formula & symmetry & case & theory & result & experimental value \\
\hline
Zr$_{4}$S$_{6}$SeTe & #156 & - & rev-vdW-DF2 & volume 23.6 Å³ per atom & - \\
manganese disulfide & #164 & - & LDA+SOC & density of states within about 0.2 eV of the Fermi level 0.675 states/eV per atom; largest spin moment on one atom 2.593 μB; largest orbital moment on one atom, in size 0.001 μB & MnS2 (Pa-3): ordered moment = 5 μB (for Mn, 4.2 K) \\
Li4In2Al2Se3S5 & P1 & - & GGA-PBEsol & longest distance from Al to its first shell of neighbours 2.398 Å & - \\
Mn4PtPdNi2 & Cmmm & at 10 GPa & r2SCAN meta-GGA & density of states within about 0.2 eV of the Fermi level 0.504 states/eV per atom; spin polarisation near the Fermi level -3.16 %; largest spin moment on one atom 3.589 μB & - \\